Calculated properties

With r²SCAN+rVV10, we obtain for Br substituting for S (site 5 of 5) in Pb2Sn2HgS5 (Cm) (1 in 15) (remark: doubtful) a substitution energy of 0.16 eV.
Calculations on a substitutional silicon impurity at the indium site (6-fold site) in rhombohedral CaMnIn4Se8 (R3m) (1 in 8) with hybrid DFT (HSE06) (remark: doubtful: it includes the strain energy of another functional's geometry) yield a substitution energy of 1.61 eV.